First-principles data

La$_{3}$CuSnS$_{7}$ [P6$_{3}$], v$_\text{Sn}^{0}$ defect, Sn-rich / DFT (r2SCAN) / change of net moment 0.0 μB